Computed values

zirconium molybdenum ruthenium silicide Zr3MoRu2Si3 (Cm), neutral Zr monovacancy (site 1 of 2), 27-atom cell
functional: MVS
density of states within about 0.4 eV of the Fermi level: 0.531 states/eV per atom

gamma′-Ni3Al
functional: DFT-PBEsol
lattice constant a: 3.519 Å
density: 7.737 g/cm³
mean distance to the nearest neighbour: 2.488 Å
shortest distance between two atoms: 2.488 Å
experimental value: a = 3.57 Å (γ'), density 7.5 g/cm³

hafnon (HfSiO4), neutral Hf monovacancy, 36-atom cell
functional: DFT-PBEsol
calculated widest gap near the Fermi level: 5.142 eV
calculated gap between filled and empty levels: 0.000 eV
experimental value: undoped HfSiO4 (amorphous): band gap 6.0 eV

Hf2Ti2Se5Te3 (Pm), isolated sheet, 1 layer
functional: SevenNet-l3i5 (machine-learned potential)
remark: doubtful: it includes the strain energy of another functional's geometry
formation energy: -1.06 eV per atom